{"formula": "gaseous GeH2Br2", "case": "name: dibromogermane", "xc": "ωB97M-V//ωB97X-D3(BJ)", "positive-ion energy change on relaxing from the neutral's geometry [eV]": -0.66}